{"formula": "Pt9Zn2Sn", "sg": "P4/mmm", "case": "neutral Zn vacancy, 24-atom cell", "xc": "r2SCAN meta-GGA", "mean outward shift of the defect site's first shell of neighbours [Å]": -0.021, "largest shift of a host atom [Å]": 0.039}
{"formula": "NbW2AlN4", "sg": "Pm", "case": "neutral N vacancy (site 1 of 4), 32 atoms/cell", "xc": "r2SCAN meta-GGA", "mean outward shift of the defect site's first shell of neighbours [Å]": 0.046, "largest shift of a host atom [Å]": 0.305}
{"formula": "trigonal GST427", "case": "neutral Ge vacancy (site 2 of 2), 52 atoms/cell", "xc": "r2SCAN+rVV10", "mean outward shift of the defect site's first shell of neighbours [Å]": -0.010, "largest shift of a host atom [Å]": 0.364}
{"formula": "ordered Hf0.5Ti0.5W7", "sg": "Cmmm", "case": "neutral W vacancy (site 2 of 6), 32 atoms/cell", "xc": "r2SCAN meta-GGA", "mean outward shift of the defect site's first shell of neighbours [Å]": -0.041, "largest shift of a host atom [Å]": 0.052}
{"formula": "TiCrIr6", "sg": "P4/mmm", "case": "neutral Cr-on-Ti antisite, 32-atom cell", "xc": "r2SCAN meta-GGA", "mean outward shift of the defect site's first shell of neighbours [Å]": -0.021, "largest shift of a host atom [Å]": 0.024}
{"formula": "Ti3RuCu2", "sg": "P4/mmm", "case": "neutral Ti vacancy (next to 4 Cu and 4 Ru), 24 atoms/cell", "xc": "r2SCAN meta-GGA", "mean outward shift of the defect site's first shell of neighbours [Å]": -0.138, "largest shift of a host atom [Å]": 0.315}
{"formula": "MgLaSn", "sg": "I4/mmm", "case": "neutral La vacancy, 30 atoms/cell", "xc": "r2SCAN meta-GGA", "mean outward shift of the defect site's first shell of neighbours [Å]": -0.009, "largest shift of a host atom [Å]": 0.122}
{"formula": "InGaAl2S6", "sg": "C2/c", "case": "neutral S vacancy (next to 1 Al, 1 Ga and 1 In), 40-atom cell", "xc": "r2SCAN meta-GGA", "mean outward shift of the defect site's first shell of neighbours [Å]": 0.165, "largest shift of a host atom [Å]": 1.228}
{"formula": "Mn2Cr3FeO8", "sg": "R-3m", "case": "neutral Mn vacancy, 28-atom cell", "xc": "r2SCAN meta-GGA", "mean outward shift of the defect site's first shell of neighbours [Å]": 0.088, "largest shift of a host atom [Å]": 0.115}
{"formula": "Sn2Si6C5Ge3", "sg": "Pm", "case": "neutral Ge vacancy (site 3 of 3), 32-atom cell", "xc": "r2SCAN meta-GGA", "mean outward shift of the defect site's first shell of neighbours [Å]": -0.284, "largest shift of a host atom [Å]": 0.386}
{"formula": "Sb6S2Te7", "sg": "P-1", "case": "neutral Sb vacancy (next to 2 S and 4 Te), 30-atom cell", "xc": "rVV10", "mean outward shift of the defect site's first shell of neighbours [Å]": 0.061, "largest shift of a host atom [Å]": 0.238}
{"formula": "PbCd5S6", "sg": "Pm", "case": "neutral Cd vacancy (site 3 of 5), 24 atoms/cell", "xc": "r2SCAN meta-GGA", "mean outward shift of the defect site's first shell of neighbours [Å]": -0.052, "largest shift of a host atom [Å]": 0.481}